First-principles data

formula  space group  case  theory  result
Na4UO5  I4/m, #87  [001] axis strained uniaxially by +2.25%  PBEsol+SOC  computed smallest direct gap 1.904 eV
VMo3  Fm-3m  at 2.5 GPa  DFT-LDA  average volume per atom 14.3 A^3/atom
Li6TaBiO8  Fmm2, #42  [010] axis strained uniaxially by -2%  evGW0@r²SCAN  computed electronic band gap 4.93 eV
Co2PdFe4  I4mm, #107  -1.6% (110) biaxial strain  GGA-PBEsol  density of states within about 0.2 eV of the Fermi energy 0.771 states/eV per atom; spin polarization near EF -17.74 %; maximum site-projected spin moment 2.733 μ_B; strain energy 7.128 meV atom⁻¹; average in-plane normal stress (+ tensile, − compressive) -6.256 GPa